First-principles data

Compound; Symmetry; Case; Theory; Remark; Result
CrPd₃Au₂; P2/m; substitutional iron impurity at the chromium site, 1 in 4; HSE; -; "DOS within ~0.4 eV of EF 0.321 states/eV per atom; spin polarisation near the Fermi level -18.63 %; total magnetic moment per cell 0.157 μ_B; maximum atom-resolved spin moment 3.729 μ_B"
stannite Cu₂ZnGeSe₄; I-42m; substitutional ruthenium impurity at the copper site, 1 in 8; r²SCAN; -; "a-axis length 5.595 angstrom; unit cell dimension c 11.26 angstrom; mean distance between the dopant and its 4 nearest neighbours 2.457 angstrom; ΔV_atom/V_atom 1.166 %"
In3GaAl2P6; Pm; neutral P-on-Al antisite (site 1 of 2), 24-atom cell, from the pure elements; r²SCAN; -; energy of formation 3.4 eV
Hf₄AlP; I422; substitutional niobium impurity at the hafnium site, 1 in 16; WC; -; DOS within ~0.4 eV of EF 0.485 states/eV per atom
Hf2CuGe2; C2/m; (010) surface, 5.7 Å film; r²SCAN; -; calculated band gap 0.0 eV
1T-ZrTe₂; P-3m1; substitutional tantalum impurity at the zirconium site, 1 in 9; DFT-LDA; doubtful: it includes the strain energy of another functional's geometry; substitution energy 1.8 eV
Rb₂Pd₃S₄; Fddd; (010) facet, 8.0 Å film; r²SCAN; -; "mean nearest-neighbour distance 2.540 angstrom; vertical distance between the film's topmost and bottommost nuclei 6.723 angstrom; shortest interatomic contact 2.279 angstrom"
MgLa₂TiO₆; C2/m; neutral oxygen-site vacancy (5-fold site), 30-atom cell; HSE; -; maximum host-atom displacement Δr_max 0.055 angstrom
Ti₄InN; P2₁/m; -; BEEF-vdW; -; DOS within ~0.4 eV of EF 0.916 states/eV per atom
Sc₃Ir₆Al₂Ga₁₉; P1; middle pair; r2SCAN+SOC; doubtful: it includes the strain energy of another functional's geometry; defect–defect interaction energy (negative if attractive) -0.297 eV
MnCoGe; Pnma; (001) facet, 7.0 Å film; GGA-PBEsol; -; "mean nearest-neighbour distance 2.384 angstrom; vertical distance between the film's topmost and bottommost nuclei 5.773 angstrom; shortest interatomic contact 2.280 angstrom"
Ru₂Ni₂Cu₃; R3m; (11-20) facet, 6.4 Å film; HISS; -; calculated band gap 0.0 eV